{"compound": "H_i near the a-HfO2/a-In2O3 interface", "system": "host a-In2O3, depth from interface 2: 6.8 Å, bonded neighbors: 1 O at q = +1, 2 In at q = -1", "method": "HISS", "remark": "one site in one model; one charge is only metastable; not converged with the cell's size; the same calculation in HSE06 missed its lab check", "transition level above valence band of amorphous In2O3 (+1/0) [eV]": 6.49}